Relaxed structures from a DFT study of the reaction NH2(g) + H* → NH3(g) (abstraction by a radical) at a surface C atom on H-covered diamond(110)

They can include metastable forms and reference structures, such as a clean host or a free molecule. Learned potentials proposed many of the starting structures, and made any amorphous part.

A slab (C96H50N, net moment 1 μB), relaxed in r2SCAN+rVV10 with the first 48 atoms held:
147
Lattice="10.0618 0 0 0 10.6722 0 0 0 20" pbc="T T F"
H 0 0.266 6
H 2.515 0.266 6
H 5.031 0.266 6
H 7.546 0.266 6
H 1.258 2.402 6
H 3.773 2.402 6
H 6.289 2.402 6
H 8.804 2.402 6
H 0 3.823 6
H 2.515 3.823 6
H 5.031 3.823 6
H 7.546 3.823 6
H 1.258 5.96 6
H 3.773 5.96 6
H 6.289 5.96 6
H 8.804 5.96 6
H 0 7.381 6
H 2.515 7.381 6
H 5.031 7.381 6
H 7.546 7.381 6
H 1.258 9.517 6
H 3.773 9.517 6
H 6.289 9.517 6
H 8.804 9.517 6
C 0 0.889 6.882
C 2.515 0.889 6.882
C 5.031 0.889 6.882
C 7.546 0.889 6.882
C 1.258 1.779 6.882
C 3.773 1.779 6.882
C 6.289 1.779 6.882
C 8.804 1.779 6.882
C 0 4.447 6.882
C 2.515 4.447 6.882
C 5.031 4.447 6.882
C 7.546 4.447 6.882
C 1.258 5.336 6.882
C 3.773 5.336 6.882
C 6.289 5.336 6.882
C 8.804 5.336 6.882
C 0 8.004 6.882
C 2.515 8.004 6.882
C 5.031 8.004 6.882
C 7.546 8.004 6.882
C 1.258 8.893 6.882
C 3.773 8.893 6.882
C 6.289 8.893 6.882
C 8.804 8.893 6.882
C 1.258 2.669 8.125
C 3.773 2.669 8.125
C 6.289 2.669 8.125
C 8.804 2.669 8.125
C 0 3.556 8.125
C 2.515 3.556 8.125
C 5.031 3.556 8.125
C 7.546 3.556 8.125
C 1.258 6.227 8.125
C 3.773 6.228 8.124
C 6.289 6.227 8.125
C 8.804 6.227 8.125
C 0 7.114 8.125
C 2.516 7.113 8.125
C 5.031 7.114 8.125
C 7.546 7.114 8.125
C 1.258 9.784 8.125
C 3.773 9.785 8.125
C 6.289 9.784 8.125
C 8.804 9.784 8.125
C 0 10.671 8.125
C 2.515 10.671 8.125
C 5.031 10.671 8.125
C 7.546 10.671 8.125
C 0 0.892 9.387
C 2.515 0.892 9.387
C 5.031 0.892 9.387
C 7.546 0.892 9.387
C 1.258 1.776 9.387
C 3.773 1.776 9.387
C 6.289 1.776 9.387
C 8.804 1.776 9.387
C 0 4.45 9.387
C 2.515 4.45 9.386
C 5.032 4.449 9.386
C 7.546 4.45 9.387
C 1.258 5.333 9.386
C 3.774 5.332 9.386
C 6.288 5.333 9.386
C 8.804 5.333 9.386
C 0 8.007 9.387
C 2.516 8.007 9.386
C 5.031 8.008 9.386
C 7.546 8.006 9.387
C 1.258 8.89 9.387
C 3.773 8.891 9.387
C 6.289 8.891 9.387
C 8.804 8.89 9.387
C 1.258 2.687 10.618
C 3.774 2.688 10.618
C 6.288 2.687 10.617
C 8.803 2.687 10.618
C -0.001 3.54 10.617
C 2.516 3.539 10.616
C 5.032 3.542 10.618
C 7.546 3.54 10.618
C 1.258 6.243 10.618
C 3.775 6.246 10.61
C 6.288 6.241 10.619
C 8.803 6.243 10.618
C -0.001 7.096 10.618
C 2.516 7.095 10.618
C 5.032 7.096 10.616
C 7.545 7.096 10.618
C 1.258 9.801 10.618
C 3.773 9.801 10.618
C 6.289 9.801 10.618
C 8.804 9.801 10.618
C 0 10.654 10.618
C 2.515 10.654 10.618
C 5.031 10.654 10.618
C 7.546 10.654 10.618
H 0 0.579 11.533
H 2.516 0.579 11.533
H 5.032 0.579 11.533
H 7.546 0.579 11.533
H 1.258 2.091 11.534
H 3.775 2.093 11.535
H 6.287 2.093 11.535
H 8.803 2.091 11.534
H 2.516 4.139 11.53
H 5.033 4.137 11.534
H 7.541 4.137 11.533
H 10.059 4.137 11.533
H 1.258 5.647 11.535
H 3.789 5.65 11.535
H 6.279 5.649 11.537
H 8.803 5.646 11.533
H -0.001 7.693 11.534
H 2.518 7.693 11.533
H 5.031 7.69 11.534
H 7.545 7.691 11.535
H 1.257 9.204 11.534
H 3.774 9.204 11.534
H 6.288 9.203 11.533
H 8.803 9.204 11.533
N 4.217 5.448 13.625
H 3.37 4.872 13.703
H 3.855 6.401 13.747

A slab (C96H50N, net moment 1 μB), relaxed in r2SCAN+rVV10 with the first 48 atoms held:
147
Lattice="10.0618 0 0 0 10.6722 0 0 0 20" pbc="T T F"
H 0 0.266 6
H 2.515 0.266 6
H 5.031 0.266 6
H 7.546 0.266 6
H 1.258 2.402 6
H 3.773 2.402 6
H 6.289 2.402 6
H 8.804 2.402 6
H 0 3.823 6
H 2.515 3.823 6
H 5.031 3.823 6
H 7.546 3.823 6
H 1.258 5.96 6
H 3.773 5.96 6
H 6.289 5.96 6
H 8.804 5.96 6
H 0 7.381 6
H 2.515 7.381 6
H 5.031 7.381 6
H 7.546 7.381 6
H 1.258 9.517 6
H 3.773 9.517 6
H 6.289 9.517 6
H 8.804 9.517 6
C 0 0.889 6.882
C 2.515 0.889 6.882
C 5.031 0.889 6.882
C 7.546 0.889 6.882
C 1.258 1.779 6.882
C 3.773 1.779 6.882
C 6.289 1.779 6.882
C 8.804 1.779 6.882
C 0 4.447 6.882
C 2.515 4.447 6.882
C 5.031 4.447 6.882
C 7.546 4.447 6.882
C 1.258 5.336 6.882
C 3.773 5.336 6.882
C 6.289 5.336 6.882
C 8.804 5.336 6.882
C 0 8.004 6.882
C 2.515 8.004 6.882
C 5.031 8.004 6.882
C 7.546 8.004 6.882
C 1.258 8.893 6.882
C 3.773 8.893 6.882
C 6.289 8.893 6.882
C 8.804 8.893 6.882
C 1.258 2.669 8.125
C 3.773 2.669 8.125
C 6.289 2.669 8.125
C 8.804 2.669 8.125
C 0 3.556 8.125
C 2.515 3.556 8.125
C 5.031 3.555 8.124
C 7.546 3.556 8.125
C 1.258 6.227 8.125
C 3.773 6.227 8.125
C 6.289 6.227 8.125
C 8.804 6.227 8.125
C 0 7.114 8.125
C 2.515 7.114 8.125
C 5.031 7.114 8.125
C 7.546 7.114 8.125
C 1.258 9.784 8.125
C 3.773 9.784 8.125
C 6.289 9.784 8.125
C 8.804 9.784 8.125
C 0 10.671 8.125
C 2.515 10.671 8.125
C 5.031 10.671 8.125
C 7.546 10.671 8.125
C 0 0.892 9.387
C 2.515 0.892 9.387
C 5.031 0.892 9.386
C 7.546 0.892 9.387
C 1.258 1.776 9.387
C 3.773 1.775 9.386
C 6.289 1.775 9.386
C 8.804 1.776 9.386
C 0 4.449 9.387
C 2.516 4.449 9.387
C 7.546 4.449 9.386
C 5.031 4.451 9.387
C 1.258 5.333 9.386
C 3.773 5.333 9.386
C 6.289 5.334 9.386
C 8.804 5.333 9.387
C 0 8.007 9.387
C 2.516 8.007 9.387
C 5.031 8.007 9.386
C 7.546 8.007 9.387
C 1.258 8.891 9.387
C 3.773 8.891 9.387
C 6.289 8.891 9.387
C 8.804 8.891 9.387
C 1.258 2.686 10.618
C 3.774 2.685 10.618
C 6.287 2.686 10.618
C 8.804 2.686 10.618
C 0 3.539 10.618
C 2.516 3.539 10.618
C 5.03 3.536 10.611
C 7.546 3.538 10.616
C 1.257 6.244 10.617
C 3.773 6.244 10.617
C 6.289 6.244 10.617
C 8.804 6.244 10.618
C 0 7.097 10.618
C 2.515 7.096 10.618
C 5.031 7.097 10.617
C 7.546 7.097 10.618
C 1.258 9.801 10.618
C 3.773 9.802 10.618
C 6.288 9.802 10.618
C 8.804 9.801 10.618
C 0 10.654 10.618
C 2.516 10.655 10.618
C 5.031 10.655 10.618
C 7.546 10.655 10.618
H 0 0.579 11.533
H 2.517 0.58 11.533
H 5.031 0.58 11.533
H 7.545 0.579 11.533
H 1.259 2.09 11.534
H 3.78 2.096 11.537
H 6.281 2.094 11.536
H 8.803 2.089 11.533
H 0 4.135 11.534
H 2.518 4.132 11.536
H 5.029 4.12 11.541
H 7.547 4.136 11.532
H 1.257 5.646 11.532
H 3.774 5.643 11.531
H 6.287 5.646 11.532
H 8.804 5.647 11.534
H 0 7.694 11.533
H 2.516 7.693 11.534
H 5.031 7.696 11.532
H 7.546 7.694 11.533
H 1.258 9.205 11.534
H 3.773 9.206 11.534
H 6.289 9.206 11.534
H 8.804 9.205 11.534
H 6.249 4.23 13.552
N 5.272 3.96 13.717
H 4.811 4.866 13.862
